DFT results

DFT-r2SCAN predicts that neutral V_{Ta} in tetragonal intermetallic TaFePt2 (space group I4/mmm) (36-atom cell) has a density of states within about 0.4 eV of the Fermi energy of 0.472 states/eV per atom, a spin polarization near the Fermi level of -34.49 %, a cell spin magnetic moment of 24.96 Bohr magnetons and a maximum local spin moment of 3.106 Bohr magnetons. mTASK predicts that neutral V_{S} (next to 3 Nb) in monoclinic PtNb2S4Se2 (space group C2/m) (27-atom cell) has a density of states within about 0.4 eV of the Fermi energy of 0.225 states/eV per atom.